When Ga4Te2SeS (space group Pm) (+2% uniaxial strain along [010], other dimensions held) is calculated with r2SCAN+D3(BJ), the elastic strain energy is 2.816 meV atom⁻¹ and the uniaxial stress (+ tensile, − compressive) is 1.733 GPa.
When Ti4GaSiC2 (space group P-6m2) is calculated with r2SCAN+SOC, the formation enthalpy is -0.9 eV atom⁻¹.
When In2Ga5Bi7 (space group R3m) is calculated with LAK, the DOS within ~0.4 eV of E_F is 0.104 states/eV per atom.
When HgBrI (space group Cmc21) (at 4 GPa) is calculated with vdW-DF-C09, the mean atomic volume is 28 A^3/atom.
We ran rev-vdW-DF2 on β-H2NiO2 and found that its magnetic moment per atom is 0.4 μB/atom.
When Co5AlSi4 (space group P4/mmm) is calculated with DFT-PBEsol, the mean atomic volume is 11 A^3/atom.
When Cd2TaN3 (space group C2/m) is calculated with DFT-HSE06, the cell parameter a is 5.621 Å, the b is 9.768 Å, the lattice parameter c is 5.795 Å, the calculated density is 9.909 g cm⁻³, the mean nearest-neighbour (NN) spacing is 2.175 Å and the cell angle beta (conventional cell) is 109.4 °.
We ran r2SCAN+rVV10 on p-chloranil (C6Cl4O2) (+1.5% biaxial strain in the (001) plane) and found that its calculated E_gap is 1.5 eV.
When Sc4Pt3Zn (space group P4/mmm) (-0.8% biaxial strain in the (001) plane) is calculated with SG4, the mean atomic volume is 17 A^3/atom.
When ZrMo3V2N6 (space group P3m1) is calculated with DFT-r2SCAN, the calculated density is 7.899 g cm⁻³, the mean nearest-neighbour (NN) spacing is 2.124 Å, the cell parameter a is 2.858 Å and the lattice parameter c is 16.79 Å.
We ran LC-ωPBE on NaHO (space group P4/nmm) and found that its onset of the high-absorption region (α ≥ 10/μm) is 11.04 eV, its optical reflectance for 589 nm light is 2.148 %, its index of refraction n for 589 nm light is 1.343, its Im(ñ) at 589 nm is 0.000, its index of refraction n for 193 nm light is 1.383 and its Im(ñ) at 193 nm is 0.000. Experiment gives NaHO (orthorhombic, Cmcm) a refractive index of 1.472 (at 589 nm, greatest principal value).
We ran DFT-r2SCAN on PtPdSn4 (space group P4/mmm) and found that its formation enthalpy is -0.4 eV atom⁻¹.
We ran DFT-HSE06 on Ca4Mg4Si3Ge (space group I4mm) (+1% biaxial strain in the (001) plane) and found that its cell parameter a is 6.265 Å, its lattice parameter c is 14.53 Å, its calculated density is 2.413 g cm⁻³, its mean nearest-neighbour (NN) spacing is 2.876 Å, its min. Mg–1NN distance is 2.768 Å and its longest Mg–X distance (X = first-shell neighbor) is 3.351 Å.
We ran HSEsol on TiNbSi2As2 (space group P4mm) and found that its mean atomic volume is 15 A^3/atom.
We ran r2SCAN+rVV10 on Au3Al (space group I4/mmm) (remark: doubtful: it includes the strain energy of another functional's geometry) and found that its formation enthalpy is -0.2 eV atom⁻¹.
We ran LAK on Ga8AsP3Sb4 (space group C2) (remark: doubtful: it includes the strain energy of another functional's geometry) and found that its formation enthalpy is -0.4 eV atom⁻¹.
When Hf3Nb3Pt2 (space group Pmm2) (-4.5% uniaxial strain along [010]) is calculated with vdW-DF2, the DOS within ~0.2 eV of E_F is 0.736 states/eV per atom, the elastic strain energy is 34.48 meV atom⁻¹ and the uniaxial stress (+ tensile, − compressive) is -12.79 GPa.
We ran PBE0-1/3+SOC on Cd2Hg2STe3 (space group P3m1) (-1% biaxial strain in the (0001) plane) and found that its mean atomic volume is 32 A^3/atom.
We ran SevenNet-0+D3(BJ) (machine-learned potential) on In2BiAs (space group P-4m2) (on the lattice of In2BiSb) and found that its arithmetic mean of the Voigt and Reuss shear moduli is 11.04 GPa, its Young's modulus E in the Hill approximation is 28.79 GPa, its C11 is 37.57 GPa, its C12 is 14.47 GPa, its C13 is 19.31 GPa and its C33 is 39.55 GPa.
When hexagonal diamond Si (space group P63/mmc) (-3.6% biaxial strain in the (11-20) plane) is calculated with DFT-r2SCAN, the cell parameter a is 3.749 Å, the lattice parameter c is 6.113 Å, the calculated density is 2.439 g cm⁻³, the mean nearest-neighbour (NN) spacing is 2.300 Å, the min. Si–1NN distance is 2.300 Å and the longest Si–X distance (X = first-shell neighbor) is 2.330 Å. As measured, unstrained Si (phase not stated) has a density of 2.33 g/cm³ (p+ diffused layer). As measured, unstrained Si (δ-Si, α-La type, P63/mmc) has a = 3.8, c = 6.28 Å (decompressed from β-Si).
When Ga6P2AsSb3 (space group P3m1) is calculated with MS-B86bl, the mean atomic volume is 25 A^3/atom.
We ran TASK on CdBr3 (space group C2) (remark: doubtful) and found that its electron band mass is 3.27 m_e.
We ran DFT-PBEsol on wurtzite MgTe (+3.6% shear strain between [1-100] and [11-20]) and found that its calculated lowest direct band-gap energy E_dir is 2.325 eV. As measured, unstrained MgTe (β, wurtzite, P63mc) has a band gap of 3.49 eV (direct).
We ran DFT-r2SCAN on Ba2Cu2NiO2Se2 (space group I4/mmm) (remark: doubtful) and found that its spin polarisation in the vicinity of the Fermi level is -38.59 % and its maximum local spin moment is 0.894 μB.